DFT results

DFT-PBEsol run on Hf2VIrO8 (Cmm2) finished: compression modulus = 242 GPa
PET-MAD-S 1.6 (machine-learned potential) run on CaMg2P2O8 (P-3) finished: compression modulus = 87 GPa
PET-OMat-S (machine-learned potential) run on NiAg5 (Cmmm) finished: compression modulus = 100 GPa
DFT-PBEsol run on K2PbZrTe4 (P2/m) finished: compression modulus = 29 GPa
DFT (LDA) run on CsKAg2O4 (C2) (remark: doubtful: it relaxed to a cell whose proportions differ from the given one's by over 8%) finished: compression modulus = 34 GPa
DFT-PBEsol run on Y3Ni2Cu (P4/mmm) finished: compression modulus = 88 GPa
PET-OMAD-S (machine-learned potential) run on Cu3Au-type Pd3Sn finished: compression modulus = 169 GPa
PET-OMat-S (machine-learned potential) run on Rh6ZnAgGa4 (I4/mmm) finished: compression modulus = 170 GPa